Compound, Symmetry, Functional, Result
orthorhombic Ca2Ir2GaAl, Ibam, r2SCAN meta-GGA, shortest Ir–Al bond length 2.49 Å; shortest Ir–Ga bond length 2.53 Å; shortest Ca–Ir bond length 3.11 Å
C10H10FeN12O2, P21/c, r2SCAN+rVV10, E_hull 255 meV atom⁻¹; E_coh per atom 4.89 eV per atom; crystallographic density Dx 1.97 g/cm^3
orthorhombic K2AgBr3, Pnma, r2SCAN+rVV10, K 3p PDOS per atom integrated over occupied states 6.0; barycentre of the filled part of the K 3p band referenced to the valence band edge Ev -12.42 eV; Ag 4d PDOS per atom integrated over occupied states 9.9; barycentre of the filled part of the Ag 4d band referenced to the valence band edge Ev -2.02 eV; Br 4p PDOS per atom integrated over occupied states 5.7; barycentre of the filled part of the Br 4p band referenced to the valence band edge Ev -1.68 eV
Mg3Pd4Al7, C2/m, r2SCAN meta-GGA, volume-normalised absorption cross-section of a small spherical particle in water over 400–700 nm 14 μm²/μm³; volume-normalised absorption cross-section of a small spherical particle in water over 700–1350 nm 3.3 μm²/μm³
orthorhombic Fr2Np2S5, Cmce, r2SCAN+rVV10, saturation magnetisation μ_0M_s 0.28 T
orthorhombic Ni2PtGe, Cmcm, r2SCAN meta-GGA, Ni 3d partial density of states at the Fermi level per eV per Ni atom 0.73; Pt 5d partial density of states at the Fermi level per eV per Pt atom 0.34; Ge 4s partial density of states at the Fermi level per eV per Ge atom 0.062; Ge 4p partial density of states at the Fermi level per eV per Ge atom 0.27
Ni2PtGe4, R-3m, r2SCAN meta-GGA, electronic density of states N(EF) with SO coupling 0.31 per eV per atom
triclinic BiZnO3, P-1, r2SCAN meta-GGA, average Bader volume of Bi 15.4 Å3; average Bader volume of Zn 9.2 Å3; average Bader volume of O 12.5 Å3